First-principles data

CaSc2TiO6 in Imm2 was studied in GGA-PBEsol, where its volume equals 12.0 Å³ per atom.
Hf2TiMoSi4 in Pmmm was studied in GGA-PBE, where its volume equals 16.0 Å³ per atom.
Within GGA-PBEsol, NiPt6Si in P4/mmm is found to have a volume of 14.2 Å³ per atom.
CoPdSi2 in P2_1 (+3% uniaxial strain along [010]) was studied in PET-OMat-S (machine-learned potential), where its volume equals 12.7 Å³ per atom.